First-principles data

compound, symmetry, system, functional, surface energy γ [J/m^2]
Mg₂Pd₄AlSn, "R3̄m, no. 166", (011̄8)-oriented surface, DFT (r2SCAN), 1.12